Compound	Symmetry	System	Theory	Remark	Result
gaseous TaO(OMe)	-	name: methoxooxotantalum	B2GP-PLYP-D3(BJ)//ωB97X-D3(BJ)	not checked against measurements	vertical ionization potential 7.18 eV; IE_ad 7.09 eV; vertical electron affinity EA_v 0.77 eV; EA (adiabatic) 1.06 eV; anion vertical electron detachment energy (VEDE) 1.36 eV
low quartz (silicon dioxide)	-	$\mathrm{C_{O}}$–$\mathrm{H_{i}}$, charge 0, spin 1/2, about C1 symmetry, nucleus: C with 1 H at 1.08 Å and 2 Si at 1.80 Å, part of the defect and with the most spin	r2SCAN on HSE06 geometries	-	spin density integrated over the atom's Voronoi cell 0.783 electrons
Al + Cl system (two neutral atoms in free space)	-	most stable electronic state found within the spin-unrestricted approach	scalar-relativistic Hartree-Fock	unlike r2SCAN's	difference between the numbers of majority- and minority-spin electrons at 0.6 Å 0.00
gaseous Si(NMe2)3(NSi2H6)	-	NSi2H6: disilylamido	PBE0-D3(BJ)	-	permanent dipole moment 1.84 D; highest occupied molecular orbital eigenvalue, ε$_{HOMO}$ -6.15 eV; theoretical HOMO–LUMO gap 5.85 eV; zero-point correction 806.9 kJ mol⁻¹; absolute entropy at 298 K (standard state) 605 J/(mol K); harmonic vibrational frequency of the most intense IR band 972 cm-1
zirconium monosilicide	Cmcm	O substituting for Si in an off-center position	PBEsol	not checked against measurements	formation energy relative to the most stable O site in the extreme Zr-rich limit, where a native defect has zero formation energy 0.00 eV; formation energy relative to the most stable O site in the extreme Si-rich limit, where a native defect has zero formation energy 1.74 eV; formation energy relative to the most stable O site, at the midpoint of the chemical potential range 0.00 eV
tin-doped InP (F-43m) with a dopant concentration of 7.3×10²⁰ atoms/cm³ (3.7% of the indium replaced)	-	periodically repeated neutral impurity, at the pure host's r2SCAN+rVV10 lattice constants, SOC not included	TASK on r2SCAN geometries	not checked against measurements; its carriers are neither clearly free nor bound	CB velocity ratio (doped/undoped, corrected for zone folding, at the E$_{F}$ expected for 1 e⁻ per dopant) 1.01; spectral weight of the unfolded conduction band at the level corresponding to one electron per dopant 94 %; proportion of conduction-band wavefunction weight on Sn sites at E$_{F}$ assuming one electron per dopant 8.4 %; host CB weight on the substitution site before doping (at E$_{F}$ for one electron per dopant) 2.1 %
one NH3 molecule on free-standing monolayer h-BN with a ten-atom hole (two fused rings) whose 8 rim atoms each carry one H	-	the relaxed defect's two sides differ, and one is called the upper	rev-vdW-DF2 on r2SCAN+rVV10 geometries	r2SCAN+rVV10 missed its lab check on the few such cases measured; a lower path may be missing; partly strain, at r2SCAN+rVV10's lattice constant; only a gas that has settled in a well meets a barrier	permeation transition-state energy relative to the gas phase -0.075 eV
gas-phase dissociative ionization e⁻ + HfCpCl3 → HfCpCl2⁺ + Cl + 2 e⁻	-	-	r2SCAN-D4//ωB97X-D3(BJ)	not checked against measurements	thermochemical threshold at 0 K 11.85 eV
an isolated pair of neutral Se and Te atoms	-	lowest electronic state found, relative to the separate atoms	scalar-relativistic LDA	not checked against measurements	interaction potential at an internuclear distance of 2.2 Å -4.251 eV
interstitially incorporated Mo in amorphous La$_{2}$O$_{3}$	-	q = +4, average of the lowest-energy sites of the cells	r2SCAN	a learned potential made the glass	electrons lost by Mo according to Bader charge analysis 2.19 e; total spin moment M$_{tot}$ 2 Bohr magnetons
amorphous Si$_{3}$N$_{4}$ with NH$_{2}$ and NH surface densities of 4.3 and 4.3 nm⁻², respectively	-	C atom (in CO; bonded to O, and to N and Si of the surface) of reacted CO (inserted into a surface Si-N bond), surface coverage 0.86 nm⁻²	r2SCAN ΔSCF on r2SCAN+rVV10 geometries	not checked against measurements; one small patch, and a learned potential made the glass; the surface is metastable, as it has a lower form; other products may be lower	initial-state contribution to the C 1s core-level shift relative to C bonded to O in gas-phase CO -1.75 eV
a Si vacancy with added 4 H near the interface of SiO2 on Si(001) (model 3)	-	3.4 Å into the Si from interface 1	HISS	one site in one model; a nearby site is lower; a lower state of another sort isn't counted; includes a wider rearrangement of the stack; not checked against measurements	passivation reaction energy referenced to molecular H$_{2}$ (E$_{F}$ at Si mid-gap, negative = exothermic) -3.38 eV
polar orthorhombic (Pca21) ZrO$_{2}$ with Y on 18.8% of the cation sites and compensating vacancies on 4.69% of the O sites	-	zero stress, one Zr$_{26}$Y$_{6}$O$_{61}$ special quasirandom structure (SQS)	HSE06	the polar phase is strongly distorted; a more distorted form of the stress-free polar phase is lower	mean static k value at fixed strain 27.4; tr(ε$_{∞}$)/3 4.45; static k value along the long a-axis at fixed strain 22.5; static dielectric constant along b at fixed strain 26.1; static relative permittivity ε$_{r}$ along the polar c-axis at constant strain 33.5
Ga$_{2}$O$_{3}$ in the amorphous state	-	O atom (bonded to 3 Ga; 3.30 Å from the defect) at an O vacancy holding two H (charge 0; as two H on metals; the missing O was bonded to 3 Ga; nearest metals Ga at 1.6 Å, Ga at 1.8 Å, Ga at 2.7 Å, Ga at 2.8 Å and Ga at 3.4 Å)	r2SCAN	such values missed their lab check; a learned potential made the glass	¹⁷O C_Q 5.97 MHz; η (EFG) 0.35
α-GeSe	Pnma	Sn on Se's site	DD-RSH-CAM	-	d$_{NN}$(Sn–Ge) at q = 0 2.69 Å; distance of the Sn atom from the lattice site, charge 0 0.09 Å; d$_{NN}$(Sn–Ge) at q = -1 2.69 Å; distance of the Sn atom from the lattice site, charge -1 0.14 Å; d$_{NN}$(Sn–Ge) at q = -2 2.67 Å; distance of the Sn atom from the lattice site, charge -2 0.06 Å
clean W(110)	-	reaction MoF6 → MoF5* + F* at a full inhibitor layer of bis(dimethylamino)dimethylsilane (bound by SiMe2(NMe2)2 → SiC4H12N* + C2H6N*; 1.3 per nm²), less one molecule per cell,, cell footprint 1.48 nm²	optB88-vdW//r2SCAN+rVV10	not checked against measurements; from a constrained structure, not a true saddle	transition-state level, with the zero of energy at the separated reactants -3.79 eV; inhibitor-induced shift in transition-state energy (inhibited minus uninhibited surface, each at its best site) -1.09 eV